First-principles data

tetragonal Sn2AuPtSr(100) surface (space group P4/nmm), 7.0 Å film / TASK (remark: doubtful: the cell's symmetry or starting geometry may have kept it from a lower structure) / work function 3.48 eV
tetragonal Al3Mo4 (space group I4/mmm), substitutional gallium on the aluminum site (next to 8 Al and 6 Mo), 1 in 15 / r²SCAN+SOC / density of states within about 0.4 eV of the Fermi level 0.492 states/eV per atom